Simulation summary

## tetragonal Co4NiSi10 (#139), Mn at the Co position (site 1 of 2), dopant: Mn, 12.5%
LDA results
remark: doubtful
total spin magnetic moment of the cell: 0.214 μ_B
largest local magnetic moment (spin contribution): 0.153 μ_B